DFT results

hexagonal FeNiGe | DFT-r2SCAN | elastic stiffness constant C11 269 GPa | elastic stiffness constant C12 172 GPa | elastic stiffness constant C13 86.8 GPa | elastic stiffness constant C33 306 GPa | elastic stiffness constant C44 35.7 GPa
TiRuO4 [Cmmm, no. 65] | DFT-r2SCAN | elastic stiffness constant C44 126 GPa | elastic stiffness constant C55 105 GPa | elastic stiffness constant C66 41.7 GPa
Sr2FeAl3O8 [P21] | r²SCAN+U | elastic stiffness constant C46 1.0 GPa
Hf5TaC4 [C2/m, no. 12] | DFT-r2SCAN | elastic stiffness constant C46 23.7 GPa
Ca2Ir5Ga4 [Fmmm, no. 69] | DFT-r2SCAN | elastic stiffness constant C11 233 GPa | elastic stiffness constant C12 79.8 GPa | elastic stiffness constant C13 126 GPa | elastic stiffness constant C22 172 GPa | elastic stiffness constant C23 108 GPa | elastic stiffness constant C33 218 GPa
Gd3In5 [Cmcm, no. 63] | DFT-r2SCAN | elastic stiffness constant C44 16.7 GPa | elastic stiffness constant C55 25.0 GPa | elastic stiffness constant C66 25.2 GPa
CaRuO4 [P-1, no. 2] | DFT-r2SCAN | elastic stiffness constant C45 -5.6 GPa | elastic stiffness constant C46 -4.7 GPa | elastic stiffness constant C56 -0.7 GPa
AgTiMoO6 [P1, no. 1] | DFT-r2SCAN | elastic stiffness constant C44 60.7 GPa | elastic stiffness constant C55 37.9 GPa | elastic stiffness constant C66 35.4 GPa | elastic stiffness constant C14 -6.1 GPa | elastic stiffness constant C15 27.8 GPa | elastic stiffness constant C16 18.0 GPa
Ca8NiZn2 [C2/m] | DFT-r2SCAN | elastic stiffness constant C11 24.2 GPa | elastic stiffness constant C12 20.0 GPa | elastic stiffness constant C13 19.6 GPa | elastic stiffness constant C22 34.1 GPa | elastic stiffness constant C23 15.5 GPa | elastic stiffness constant C33 27.6 GPa
SrFeAlO4 [I-4] | r²SCAN+U | elastic stiffness constant C16 -9.0 GPa
CuAgZnAl [P4mm, no. 99] | DFT-r2SCAN | elastic stiffness constant C11 157 GPa | elastic stiffness constant C12 98.1 GPa | elastic stiffness constant C13 117 GPa | elastic stiffness constant C33 113 GPa | elastic stiffness constant C44 81.4 GPa | elastic stiffness constant C66 77.7 GPa
TmAlSi [Cmcm, no. 63] | DFT-r2SCAN | elastic stiffness constant C11 200 GPa | elastic stiffness constant C12 67.3 GPa | elastic stiffness constant C13 40.5 GPa | elastic stiffness constant C22 179 GPa | elastic stiffness constant C23 40.1 GPa | elastic stiffness constant C33 217 GPa